compound & case & method & remark & In 1s XPS binding energy shift (initial-state approximation) referenced to the mean of all In sites in the defect-free film [eV] & initial-state In 1s core-level binding energy shift relative to the same atom in the defect-free structure [eV] \\
\hline
amorphous InGaZnO4 of low density (4.75 g/cm³) & In atom (with a share of the trapped electrons; neighbours O at 2.16, 2.19 and 2.30 Å; nearest metal In at 2.90 Å; 3.25 Å from the defect) at an O vacancy holding one H (charge -1; as H on metal; the missing O was bonded to 2 In and 1 Ga; nearest metals Ga at 1.8 Å, In at 2.2 Å, Zn at 2.7 Å, Ga at 3.0 Å and In at 3.2 Å) & DFT (r2SCAN) & not checked against measurements; a learned potential made the glass; it may ionize in a larger cell; metals trap two of the electrons, and in HSE06 such forms are almost never as stable as charge +1; without the cell's charged background, about 0.2 eV higher per unit of positive charge; with the core hole its sign may differ & 0.10 & 0.31 \\
amorphous mixed oxide of indium, gallium and zinc in the atomic proportions 2:1:1 & In atom (bonded to 5 O and 1 H; to 6 O without the defect; 2.12 Å from the defect) at an O vacancy holding one H (charge +1; as H on metal; the missing O was bonded to 2 In and 2 Zn; nearest metals Zn at 2.0 Å, In at 2.2 Å, In at 2.2 Å, Zn at 2.5 Å and Zn at 3.5 Å) & DFT (r2SCAN) & not checked against measurements; a learned potential made the glass; without the cell's charged background, about 0.2 eV higher per unit of positive charge; with the core hole its sign may differ & 0.56 & 0.49 \\
amorphous mixed oxide of indium, gallium and zinc in the atomic proportions 3:1:2 & In atom (neighbours O at 2.04, 2.05, 2.14 and 2.18 Å; nearest metal Ga at 3.06 Å; 3.31 Å from the defect) at an O vacancy (charge +2; the missing O was bonded to 2 In and 1 Ga; nearest metals Ga at 2.4 Å, In at 2.6 Å, Ga at 3.2 Å, In at 3.3 Å and Zn at 3.4 Å) & DFT (r2SCAN) & not checked against measurements; a learned potential made the glass; without the cell's charged background, about 0.2 eV higher per unit of positive charge; with the core hole its sign may differ & 0.56 & 0.41 \\
amorphous mixed oxide of indium, gallium and zinc in the atomic proportions 10:1:1 & In atom (bonded to 6 O; 2.60 Å from the defect) at interstitial H (charge -1; as a hydroxyl; nearest metals Zn at 2.5 Å, In at 2.6 Å, In at 2.7 Å, In at 3.4 Å and In at 3.6 Å) & DFT (r2SCAN) & not checked against measurements; a learned potential made the glass; it may ionize in a larger cell; metals trap two of the electrons, and in HSE06 such forms are almost never as stable as charge +1; includes a lasting rearrangement of the glass; without the cell's charged background, about 0.2 eV higher per unit of positive charge; with the core hole its sign may differ & -0.34 & -0.07 \\
amorphous mixed oxide of indium, gallium and zinc in the atomic proportions 4:1:1 & In atom (bonded to 6 O; 3.64 Å from the defect) at interstitial H (charge -1; as a hydroxyl; nearest metals Ga at 2.4 Å, In at 2.6 Å, In at 2.7 Å, In at 2.8 Å and In at 3.2 Å) & DFT (r2SCAN) & not checked against measurements; a learned potential made the glass; metals trap two of the electrons, and in HSE06 such forms are almost never as stable as charge +1; includes a lasting rearrangement of the glass; without the cell's charged background, about 0.2 eV higher per unit of positive charge; with the core hole its sign may differ & -0.31 & -0.11 \\